Simulation summary

Crystal  Symmetry  Functional  Mixing energy relative to W and Ta in the Im3̄m structure [meV/atom]
Ta₃W  P4/mmm, No. 123  RPA@r2SCAN  -26.18